TaWMo2Se8 in Cm, monoclinic | DFT (LDA) | formation energy -0.68 eV/atom
NaCa2LaTi4O12 in P-42m, tetragonal | DFT-r2SCAN (remark: doubtful: it includes the strain energy of another functional's geometry) | formation energy -3.38 eV/atom